evGW0@r²SCAN run on tetragonal Al3NAs2 [I-4m2], +1.5% biaxial strain parallel to (001) finished: theoretical VBM–CBM gap = 1.46 eV
DFT-r2SCAN run on trigonal ZrNi2P2 [P-3m1] finished: theoretical VBM–CBM gap = 0.00 eV
DFT-PBEsol run on orthorhombic Sc2AlN3 [Immm], uniaxially strained by -0.5% along [001] finished: theoretical VBM–CBM gap = 0.39 eV
HSE12+SOC run on orthorhombic SrAuZn2Si [Fmm2] finished: theoretical VBM–CBM gap = 0.00 eV